Calculated properties

Within rev-vdW-DF2//r²SCAN+rVV10, the reaction Si2H6(g) → SiH3* + SiH3* (dissociative adsorption; the two halves go to the two atoms of one dimer) at whichever two nearby dimer atoms give the lowest path (bare Si and bare Si) on clean Si(001)-(2×1) surface, εxx = εyy = +1.5% (A = 2.44 nm² per surface cell) (remark: r2SCAN+rVV10 missed its lab check on barriers; a lower path may exist) is found to have an activation barrier (from the adsorbed state) of 0.60 eV, a transition-state energy (relative to the separated reactants) of 0.08 eV, a reverse barrier of 2.49 eV and an overall barrier (largest rise from any state to a later one) of 0.60 eV.

Within r²SCAN+rVV10, the reaction F* + BuSH → SBu* + HF (BuSH = butanethiol) on a-SiO2 with 4.1 F/nm² (A = 1.45 nm² per cell) (remark: this method missed its lab check on barriers; one patch of a glass that a learned potential made; the slab has a lower form) is found to have an activation barrier (from the adsorbed state) of 1.82 eV and a transition-state energy (relative to the separated reactants) of 1.17 eV.